First-principles data

SrLaB12 (Fm-3m) / r2SCAN / electronic density of states at the Fermi level N(E_F): 0.073 per eV per atom
Ni5Pd2Pt5 (C2/m) / r2SCAN / minimum Ni–Pt interatomic distance: 2.54 Å / minimum Ni–Pd interatomic distance: 2.64 Å / minimum Pd–Pt interatomic distance: 2.66 Å
GdNpO4 (P4/mmm) / r2SCAN / density of states effective mass for electrons: 2.7 m₀ / effective DOS N_c (T = 300 K): 1.1e+20 per cm³ / energy separation to the next conduction band of the same spin: 0.25 eV / energy distance to the bottom of the conduction band of opposite spin: 0.90 eV / m_h: 4.4 m₀ / effective hole mass for density of states calculations: 4.3 m₀
Ba3GaGe3 (Imm2) / r2SCAN / elastic constant C11: 76.3 GPa / elastic constant C12: 21.2 GPa / elastic constant C13: 12.4 GPa / elastic constant C22: 71.9 GPa / elastic constant C23: 22.4 GPa / elastic constant C33: 71.5 GPa